Calculated properties

yttrium orthoferrite (YFeO3) (R-3c) by HSE06 => calculated least direct gap 3.71 eV, calculated band gap with spin-orbit coupling 3.71 eV; vs observed: YFeO3 (Pnma): band gap 2.6 eV
Hf5Te4(1 1 0) (I4/m) by r2SCAN => surface energy 0.53 J/m2
ZrSe5 (Cmcm) by the RPA on a reaction (on r²SCAN's orbitals, with some energies from r²SCAN+rVV10) (remark: from its rivals) => mean voltage with Li down to 0.05 V by the RPA 1.71 V
CaLaAlO4 (I4mm) by HSE06 => calculated band gap 4.48 eV
Mg7SiN6 (Ibam) by r2SCAN => net magnetic moment 0.00 μB/atom
Sn3Mn2O8 (C2/m) by r2SCAN => formation energy -1.81 eV/atom
AlNaK2O3 (Cmme) by r2SCAN => volume 15.2 Å³/atom
K4ZnP2 (R-3m) by LAK => density 1.98 g/cm³, energy above competing phases -86 meV/atom
beta-AgVO3 (Cm), (40-1) surface by r2SCAN => surface energy 0.38 J/m2
PbBa (Cmcm) by r2SCAN => formation energy -0.79 eV/atom; vs observed: formation enthalpy -150 kJ/mol
ZrGeO3 (R-3) by HSE06, with r²SCAN's spin-orbit correction => calculated band gap in the cell 2.89 eV
RuCuO4 (Cmmm) by HSE06 => formation energy -0.60 eV/atom
AuTi6Sb (Pm-3) by r2SCAN => volume 17.0 Å³/atom
Cs3SbH2 (P-1) by r2SCAN => shear modulus 4 GPa, Young's modulus 12 GPa
ilmenite-type nickel(II) titanate(0001) by r2SCAN => surface energy 1.13 J/m2
yttrium hexaboride (YB6) (Pm-3m) by r2SCAN => shear modulus 88 GPa, Young's modulus 227 GPa; vs observed: Young's modulus 383 GPa